Cs2AgPdI5 (Pmm2) | r2SCAN with spin-orbit coupling | Rashba coefficient of the conduction edge in r2SCAN: 0.25 eV Å | share of the conduction edge's spins on one axis in r2SCAN: 53 % | overall share of the conduction edge's spins on one axis in r2SCAN: 53 % | valley splitting of the valence edge in r2SCAN: 0.000 meV